DFT results

β-Si₃N₄(0001) with F and NH coverages of 6.0 and 6.0 nm⁻², etch step (*N)2SiF2 + HF(g) + HF(g) → (*N)SiF3 + *NH + HF(g) (HF breaking the Si-N back bond, with a second HF as the proton's relay; once the site has reacted with 1 HF; the site also has a dative bond to *NH2), 1.50 nm² supercell / RPBE//r²SCAN+rVV10 (remark: r2SCAN+rVV10 missed its lab check on barriers; a higher saddle may lie on the way; a lower path may exist; other bonds change too) / reverse barrier from the adsorbed products 3.39 eV
Si0.5Ge0.5(100)-(2×1), with one Cl on each dimer atom, etch step (*Si)SiCl3 → *SiCl + SiCl2(g) (SiCl2 leaving; once the site has reacted with 2 HCl), at the Si that starts bonded to Cl at 2.04, Cl at 2.04, Cl at 2.04 and Si at 2.38 Å, whose 2.04 Å bond breaks, whose 2.38 Å bond breaks, 1.22 nm² cell / HSE06-D3(BJ)//r²SCAN+rVV10 with a ωB97M-V cluster correction (remark: r2SCAN+rVV10 missed its lab check on barriers; includes the strain of a crowded layer; may include the relief of strain in an etched pit; one random arrangement of the alloy) / reverse barrier from the adsorbed products 0.62 eV
F-covered bixbyite In₂O₃(111) with 3.4 F atoms per nm², ligand transfer F* + AlCl(CH3)2 → CH3* + AlFCl(CH3), which hands CH3 to a top In atom (originally bonded to 3 O and 3 F; already with 2 CH3 in place of as many F; already 2.7 Å from its original site), surface unit cell of 1.78 nm² / RPBE//r²SCAN+rVV10 (remark: r2SCAN+rVV10 missed its lab check on barriers; other bonds change too; the barrier may be largely the molecule's release from another site) / reverse barrier from the adsorbed products 1.22 eV
V_O defect in the interface region of a-La₂O₃ on a-HfO₂, 0.5 Å into the amorphous La2O3 from interface 1, total charge +2, reaction: among the atoms of H in the O vacancy + H on a nearby anion, a step that breaks La-O, La-O, La-O, La-O, La-H, Hf-O, Hf-H and O-H and forms La-H, La-O, La-O, La-O, La-H, La-H, O-H, Hf-O and Hf-H / r2SCAN meta-GGA (remark: one path at one site in one model; a more direct path may be much lower; may include a change elsewhere in the stack; not checked against measurements) / energy of the transition state relative to the final state 1.01 eV